Calculated properties

r²SCAN molecular dynamics gives the recoil ejection of NH2 from the surface of aminated monoclinic HfO2(001), with 3.8 bridging NH2 and 3.8 bridging OH per nm² (recoil: 5.858 eV to whole NH₂, direction: outward normal, N-Hf bonds to surface: 2, depth of group's N below highest atom: 0.82 Å, cell: 1.06 nm², temperature: 0 K, one trajectory) a magnetisation integrated within the NH₂ group's atomic spheres at t = 6.54 fs of 0.00 μ_B, a magnetisation integrated within the NH₂ group's atomic spheres at t = 13.57 fs of 0.00 μ_B, a magnetisation integrated within the NH₂ group's atomic spheres at t = 22.39 fs of 0.00 μ_B, a magnetisation integrated within the NH₂ group's atomic spheres at t = 34.17 fs of 0.00 μ_B, a magnetisation integrated within the NH₂ group's atomic spheres at t = 50.67 fs of 0.44 μ_B and a magnetisation integrated within the NH₂ group's atomic spheres at t = 70.17 fs of 0.49 μ_B.